At the r²SCAN level, RuTi2Nb (P4/mmm, #123) shows a near-Fermi-level density of states (DOS, window half-width ≈ 0.2 eV) of 0.828 states/eV per atom, a Fermi-surface average of vF of 3.979 10⁵ m/s, a ħω_p (directional average) of 5.049 eV, an in-plane Drude plasma frequency of 5.634 eV, a Drude plasma energy ħω_p along the c axis of 3.606 eV and an orientation-averaged ρλ product of 9.060 10⁻¹⁶ Ω m².
At the HISS level, PdLaGe2Si (I4mm, #107) (+2% equibiaxial strain in (100), other strain components zero) shows a near-Fermi-level density of states (DOS, window half-width ≈ 0.2 eV) of 0.205 states/eV per atom and an average in-plane stress (tensile positive) of 4.431 GPa.